CrO2 in Pbcn
functional: r2SCAN+U, harmonic
average vibrational frequency from r2SCAN with a Hubbard U correction: 412 cm^-1
r2SCAN+U ZPE: 76.7 meV/atom
highest r2SCAN+U phonon frequency: 649 cm^-1